Calculated properties

Crystal; Space group; System; Method; Result
LaRhGe; C2/m; (010) surface, 8.8 Å film; WC; mean density of states in a window of roughly ±0.2 eV centred on EF 0.782 states/eV per atom
hexagonal CoPt2; P-62m; -; DFT (PBEsol); "mean density of states in a window of roughly ±0.2 eV centred on EF 1.001 states/eV per atom; DOS spin polarization near EF -60.20 %; largest atomic spin magnetic moment 2.053 Bohr magnetons"
NbW2Ge2Si4; I4mm; (110) surface, 9.2 Å film; BLYP; mean density of states in a window of roughly ±0.2 eV centred on EF 0.596 states/eV per atom
tetragonal VCr7; I4/mmm; (100) face, 4.0 Å thick layer; vdW-DF2; mean density of states in a window of roughly ±0.2 eV centred on EF 1.367 states/eV per atom